Q: What does r²SCAN+D3(BJ) give for In₂Ga₂Se₃Te in #8?
A: The lattice constant a is 16.77 Å, the lattice constant b is 3.977 Å, the lattice constant c is 6.902 Å, the density is 5.346 g/cm³, the mean distance to the nearest neighbour is 2.539 Å and the β of the conventional cell is 98.12 °.